Computed values

With PBEsol, we obtain for Y6P2As3Sb [C2/m] a volume of 23.9 Å³/atom.

With PBEsol, we obtain for Sn3InAg4Au2 [Amm2] a volume of 20.4 Å³/atom.

Calculations on Mg2Ge2PSb3 [C2] with PBEsol yield a volume of 28.5 Å³/atom.

Calculations on AlNiO4 [Pmmm] with PBEsol yield a volume of 8.9 Å³/atom.

With PBEsol, we obtain for CuPt6Co5 [Cmmm] a volume of 13.0 Å³/atom.

With r2SCAN, we obtain for Cu4NiRh [P4/mmm] a volume of 11.8 Å³/atom.

Calculations on Cu2La2AsP [C2/m] with r2SCAN yield a volume of 20.7 Å³/atom.

With PET-MAD-S 1.6 (machine-learned potential), we obtain for Pd2Bi [Cmc21] a volume of 19.2 Å³/atom.